RPBE//r2SCAN+rVV10 gives the removal of one surface atom as SiF4(g) on initially bare 4H-SiC(11-20), after adsorbing 18.6 F per nm² (1.07 nm² cell) (remark: not checked against measurements; a rebuilt layer, which a real surface needn't reach; an upper bound) an energy required for removal at the least strongly held site found, any ligands being taken from the surface of 0.07 eV. rev-vdW-DF2 predicts that the reaction AlH2(acac)* → AlH(acac)* + H* on Al-terminated NiAl(100) (acac: acetylacetonate) (remark: this method missed its lab check) has a transition-state energy referenced to the vapour-phase reactant of -3.35 eV. HISS gives N on O's site near the interface of amorphous HfO2 on amorphous InGa3Zn2O8 (1.9 Å into the amorphous HfO2 from interface 1, at a site bonded to 3 Hf + 1 Zn) (remark: one site in one model; a metastable level in HSE06; includes a wider rearrangement of the stack; not converged with the cell's size; the same calculation in HSE06 missed its lab check) a trap energy E_T − E_V for the +4/+3 transition, with respect to the a-InGa3Zn2O8 valence band of 3.65 eV. RPBE on rescaled r2SCAN geometries gives the V_Si–N complex in hexagonal Si2V in P6222 (remark: not checked against measurements) a log10 of the vacancy concentration per host atom required to trap 50% of the N at 100 °C of -19.4, a log10 of the vacancy concentration per host atom required to trap 50% of the N at 400 °C of -11.1 and a log10 of the vacancy concentration per host atom required to trap 50% of the N at 800 °C of -7.3.